| Compound | Symmetry | System | experiment | Theory | Electron affinity (EA) [eV] |
|---|---|---|---|---|---|
| ordered Hf<sub>0.5</sub>Zr<sub>0.5</sub>O<sub>2</sub>(110) surface | #88 | 7.1 Å thick film | - | GGA-PBEsol | 2.33 |
| wurtzite aluminum nitride(11-20) surface | - | 11.0 Å thick film | AlN (wurtzite, P63mc): electron affinity = 1.9 eV (298 K) | GGA-PBEsol | 2.94 |